Computed values

Compound, Case, Functional, Remark, "Segregation energy at the most stable site, relative to the most stable site in bulk Rh (negative = bound) [eV]"
Al at the Σ5 [001] symmetric tilt grain boundary with (310) boundary plane in fcc Rh, segregant areal density 1.09 nm^-2, PBEsol, the same calculation in r2SCAN missed its lab check, -0.21